DFT results

Within PBEsol (partly with r²SCAN force constants) + T-matrix and Boltzmann transport, a lanthanum-on-carbon substitution in 4H-SiC (4H, La on the C(h) site, relaxed off-center, q = +2, 1 unpaired electron, 1×10²⁰ cm⁻³, no free-carrier scattering) (remark: the same calculation in r2SCAN missed its lab check on dopants that give free carriers; the defect's scattering is probably a little low; leaves out scattering by the defect's spin or reorientation; from a small supercell, whose images affect the defect strongly; sensitive to a small gap between the defect's levels) is found to have a κ$_{L}$ (⊥ c, 300 K) of 99.0 W/m·K and a lattice thermal conductivity along the c axis at 300 K of 90.4 W/m·K. Within HSE06 (partly with r²SCAN force constants) + T-matrix and Boltzmann transport, strontium on a lattice site in diamond cubic Si [No. 227] (q = +1, S = 1/2, Sr relaxed off-site, no electron-phonon scattering) (remark: the same calculation in r2SCAN missed its lab check on dopants that give free carriers; leaves out scattering by the defect's spin or reorientation; rough, as its spin state depends on the k-points; rough, as an atom is too loosely held to be harmonic) is found to have a lattice heat conductivity for 1 × 10¹⁷ defects per cubic centimetre at 300 K of 172 W/m·K, a lattice component of the thermal conductivity at 300 K with 1 × 10¹⁸ defects per cm³ of 160 W/m·K, a κ$_{lat}$(300 K) at a defect concentration of 1×10¹⁹ cm⁻³ of 115 W/m·K and a lattice heat conductivity for 1 × 10²⁰ defects per cubic centimetre at 300 K of 46.7 W/m·K.